Simulation summary

r²SCAN run on Hg1 Mg3 S2 Se2 (P3m1), (11-20) slab, 8.3 Å thick finished: avg. NN distance r_NN = 2.453 angstrom, slab thickness between the outermost nuclei = 6.712 angstrom, closest atom–atom distance = 2.349 angstrom
PBEsol run on Ca1 F4 Pb1 (P21/m), (010) slab, 7.5 Å thick finished: avg. NN distance r_NN = 2.266 angstrom, slab thickness between the outermost nuclei = 6.061 angstrom, closest atom–atom distance = 2.209 angstrom
PBE run on NbNi3 (Pmmn), (100) surface, 4.3 Å film finished: avg. NN distance r_NN = 2.453 angstrom, slab thickness between the outermost nuclei = 2.147 angstrom, closest atom–atom distance = 2.446 angstrom
PBE run on La1 Ni1 Si2 (Cmcm), (001) slab, 6.2 Å thick finished: avg. NN distance r_NN = 2.536 angstrom, slab thickness between the outermost nuclei = 4.278 angstrom, closest atom–atom distance = 2.298 angstrom
r²SCAN run on Zr2NbCN2 (Imm2), (010) surface, 6.8 Å film finished: avg. NN distance r_NN = 2.198 angstrom, slab thickness between the outermost nuclei = 4.729 angstrom, closest atom–atom distance = 2.055 angstrom
PBEsol run on rock-salt ZrN (Fm-3m), (110) surface, 6.4 Å film finished: avg. NN distance r_NN = 2.167 angstrom, slab thickness between the outermost nuclei = 4.667 angstrom, closest atom–atom distance = 2.146 angstrom
PBE+D3(BJ) run on TaMoS4 (C2/m), sheet, 1 layer finished: avg. NN distance r_NN = 2.427 angstrom, separation of the outermost nuclei along the surface normal = 3.135 angstrom, lattice parameter a = 3.247 angstrom, cell parameter along the b axis = 5.628 angstrom
r²SCAN run on full-Heusler Ru2TiSn, (110) slab, 6.6 Å thick finished: avg. NN distance r_NN = 2.617 angstrom, slab thickness between the outermost nuclei = 4.945 angstrom, closest atom–atom distance = 2.582 angstrom
PBEsol run on ordered Ga0.5Al0.5As (P3m1), (11-20) slab, 8.0 Å thick finished: avg. NN distance r_NN = 2.433 angstrom, slab thickness between the outermost nuclei = 6.480 angstrom, closest atom–atom distance = 2.410 angstrom
r²SCAN run on wurtzite HgSe (P63mc), (11-20) slab, 4.4 Å thick finished: avg. NN distance r_NN = 2.560 angstrom, slab thickness between the outermost nuclei = 2.599 angstrom, closest atom–atom distance = 2.560 angstrom
PBEsol run on As2 Ca1 Pd2, (100) thin film, approximately 9 Å thick, indexed in the ordered unit cell, with Si on the outermost As sites finished: avg. NN distance r_NN = 2.546 angstrom, separation of the outermost nuclei along the surface normal = 6.574 angstrom, d_NN between a substituted site and the rest of the film = 2.398 angstrom
PBE run on N3 Ti1 V1 W1 (Amm2), (010) slab, 7.1 Å thick finished: avg. NN distance r_NN = 2.048 angstrom, slab thickness between the outermost nuclei = 5.556 angstrom, closest atom–atom distance = 1.939 angstrom
LDA run on ordered Mg2Si0.5Ge0.5 (P4/mmm), (101) slab, 14.5 Å thick finished: avg. NN distance r_NN = 2.691 angstrom, slab thickness between the outermost nuclei = 12.34 angstrom, closest atom–atom distance = 2.649 angstrom
PBEsol run on Pt2 Si1 (Pnma), (010) slab, 7.3 Å thick finished: avg. NN distance r_NN = 2.408 angstrom, slab thickness between the outermost nuclei = 5.692 angstrom, closest atom–atom distance = 2.377 angstrom
PBEsol run on Ge1 O4 Ti1 (Cmmm), (100) slab, 9.6 Å thick finished: avg. NN distance r_NN = 1.859 angstrom, slab thickness between the outermost nuclei = 8.796 angstrom, closest atom–atom distance = 1.810 angstrom
PBEsol run on Ti2N (R-3m), (11-20) surface, 4.5 Å film finished: avg. NN distance r_NN = 1.957 angstrom, slab thickness between the outermost nuclei = 2.907 angstrom, closest atom–atom distance = 1.918 angstrom